compound & symmetry & functional & density of states N(E) averaged over approximately EF ± 0.4 eV [states/eV per atom] \\
\hline
monoclinic HgSn₅Se₆ & #12 & HSE12s & 0.169 \\